Calculated properties

At the hybrid DFT (HSE06) level, a near-interface B–H complex (B on the Si site) in Si4O5N2/Si(001) (7.7 Å into the Si from interface 1) (remark: one site in one model; this method missed its lab check) shows an isotropic 29Si hyperfine parameter at the most spin-polarized atom in charge state -1 of -169.3 MHz.